We ran r2SCAN meta-GGA on Ti6Ni7Zn16 (Fm-3m) and found that its rigidity modulus is 53.5 GPa, its Young modulus is 142 GPa, its Poisson's coefficient ν is 0.33, its theoretical density is 7.36 g/cm³, its hydrostatic bulk modulus is 136 GPa and its A$_U$ is 1.3.